[r²SCAN with independent particles and HSE06's gap, where absorption reaches 1 per μm] zinc orthostannate [R-3] (remark: 0.35 eV above the gap): photon energy at which absorption reaches 1 per μm = 3.22 eV
[r²SCAN with independent particles and HSE06's gap, where absorption reaches 1 per μm] wurtzite-derived Mg2SbN3 [Cmc21], gap: HSE06, wavelength: 775, thickness: 500: photon energy at which absorption reaches 1 per μm = 2.81 eV
[r²SCAN with independent particles and HSE06's gap, where absorption reaches 1 per μm] ZrGe2O6 [Pbcn]: photon energy at which absorption reaches 1 per μm = 5.17 eV
[r²SCAN with independent particles and G0W0's gap, where absorption reaches 1 per μm] ordered MgTe0.75Se0.25 [Pmn21], gap: G0W0, wavelength: 589, thickness: 30: photon energy at which absorption reaches 1 per μm = 4.22 eV